DFT results

At the GGA-PBEsol level, Hf2TiN2 (R-3m) shows a lowest optical phonon at the zone centre (negative if imaginary) of 82.77 cm⁻¹.
At the r²SCAN level, LiTlS (P3m1) (applied [0001]–[1-100] shear of +1.12%) shows a mean distance to the nearest neighbour of 2.570 Å, a shortest distance from Li to its first shell of neighbours of 2.389 Å and a longest distance from Li to its first shell of neighbours of 2.390 Å.
In the lab, MnAl (τ, P4/mmm) shows an ordered moment of 1.94 μB (for Mn). According to r2SCAN+SOC, tau-MnAl (P4/mmm) has a density of states within about 0.2 eV of the Fermi level of 0.510 states/eV per atom, a largest spin moment on one atom of 2.842 μB and a largest orbital moment on one atom, in size of 0.013 μB.
According to DD-RSH-CAM, CuBSSe (I212121) has a theoretical band gap of 2.88 eV.
At the MS2 level, zinc-blende SiGe (F-43m) (+0.75% uniaxial deformation along [110]) shows an energy relative to the unstrained cell of 0.753 meV/atom and a uniaxial stress, positive in tension of 1.185 GPa.
As measured, unstrained HfS2 (P-3m1) has a density of 6.03 g/cm³. At the HSE06+D3 level, HfS2 (R-3m) (-1% uniaxial strain along [0001]) shows a lattice constant a of 3.619 Å, a lattice constant c of 18.23 Å, a density of 5.846 g/cm³, a mean distance to the nearest neighbour of 2.532 Å, a shortest distance from S to its first shell of neighbours of 2.532 Å and a longest distance from S to its first shell of neighbours of 2.532 Å.
At the DFT-LDA level, RbZnSb (F-43m) shows a lowest optical phonon at the zone centre (negative if imaginary) of 113.9 cm⁻¹.
At the r²SCAN level, Ti2CoAl (F-43m) (remark: doubtful) shows a density of states within about 0.2 eV of the Fermi level of 0.738 states/eV per atom, a mean Fermi velocity of 1.754 10⁵ m/s, a spin polarisation near the Fermi level of 93.01 % and a largest spin moment on one atom of 1.384 μB.
In the lab, SrCl2 (Fm-3m) shows a refractive index of 1.65 (at 589 nm). According to HSE06+BSE, fluorite-type SrCl2 (Fm-3m) has a refractive index at 589 nm with excitons of 1.858.
According to r²SCAN, GaGe5 (P-6m2) has a density of 6.446 g/cm³, a mean distance to the nearest neighbour of 2.951 Å, a lattice constant a of 2.951 Å, a lattice constant c of 14.79 Å and a mean distance from the Ge site to its 12 nearest neighbours of 2.975 Å.
At the HSE06+D3(BJ) level, Zr2TaSe4Te2 (C2/m) shows a volume of 24.0 Å³/atom.
According to r²SCAN, CaPbF6 (Fm-3m) (P = 6 GPa) has a volume of 18.4 Å³/atom.
According to mTASK, Pb3SSeTe (P3m1) has a mean electron effective mass of 0.45 m_e.
At the GGA-PBEsol level, Na2Au2Se3S (Amm2) (remark: without LO-TO splitting) shows a highest zone-center phonon frequency of 307 cm-1.
At the GGA-PBEsol level, MgNaAgSnS4 (I-4) (remark: without LO-TO splitting) shows a highest zone-center phonon frequency of 344 cm-1.
According to r²SCAN, GaAl2N3 (I-4m2) (-4.5% uniaxial deformation along [001]) has a volume of 10.6 Å³/atom.
At the GGA-PBEsol level, CsRb2ScP2O8 (P-3m1) (remark: doubtful) shows a hole mass (harmonic mean over directions) of 2.666 m_e.
According to PET-OMAD-S (machine-learned potential), Au2O3 (Fdd2) has a shear modulus (Hill average) of 41.03 GPa, a Young's modulus (Hill average) of 107.6 GPa, a Poisson's ratio (Hill average) of 0.311, a longitudinal speed of sound in a polycrystal of 3.640 km/s, a transverse speed of sound in a polycrystal of 1.907 km/s and an elastic Debye temperature of 270.0 K.
At the HSE level, W2Ru3Al3 (P-6m2) (lattice fixed to that of W2Ru3Ir3) shows a density of states within about 0.2 eV of the Fermi level of 0.418 states/eV per atom.
According to GGA-PBEsol, WMo2 (Fmmm) has a transverse speed of sound in a polycrystal of 3.202 km/s and an elastic Debye temperature of 427.0 K.
According to r²SCAN, AgSbO3 (C2/m) has a shear modulus (Hill average) of 24.43 GPa, a Young's modulus (Hill average) of 67.84 GPa, a Poisson's ratio (Hill average) of 0.388, a longitudinal speed of sound in a polycrystal of 4.527 km/s and a transverse speed of sound in a polycrystal of 1.935 km/s.
According to PET-OMat-S (machine-learned potential), CuGa7 (Fm-3m) has a volume of 17.5 Å³/atom.
According to r²SCAN, Sc2InAlN4 (C2/m) has a theoretical smallest direct gap of 2.208 eV.
According to GGA-PBEsol, CaBiS2Br (C2/m) has a static dielectric constant of 20.9.
According to r²SCAN, RbSr2Ca3 (P4/mmm) has a density of states within about 0.2 eV of the Fermi level of 1.095 states/eV per atom.
At the HSE12s level, La5Ag (P4/mmm) (+3% biaxial strain in the (110) plane) shows a volume of 37.0 Å³/atom.
At the HSE level, BaSrLa4Mg2O10 (I422) shows a theoretical smallest direct gap of 5.054 eV.
At the GGA-PBEsol level, Al2GeS (I-42d) (biaxially strained by -1.5% in the (110) plane) (remark: without LO-TO splitting) shows a highest zone-center phonon frequency of 394 cm-1.
According to HSE, VCo2Zn (P4/mmm) (applied [110]–[001] shear of +4.5%) (remark: without LO-TO splitting) has a highest zone-center phonon frequency of 281 cm-1.
According to PET-MAD-S 1.6 (machine-learned potential), RbPN2 (Fd-3m) has a bulk modulus of 184 GPa.
At the SevenNet-0 (machine-learned potential) level, Ti4AuGaC2 (P-6m2) shows an elastic constant C44 of 56.61 GPa, a Poisson's ratio (Hill average) of 0.293, a longitudinal speed of sound in a polycrystal of 5.416 km/s, a transverse speed of sound in a polycrystal of 2.933 km/s and an elastic Debye temperature of 403.8 K.
According to HSE, Mg2AgInSe4 (I-42m) has a volume of 27.3 Å³/atom.